At the GGA-PBEsol level, Co3Ge2SeS (space group R3m) (remark: doubtful: the cell and its end members may not have kept one structure) shows a ΔE_mix vs. R-3m Co3Ge2Se2 and R-3m Co3Ge2S2 of -1.679 meV atom⁻¹.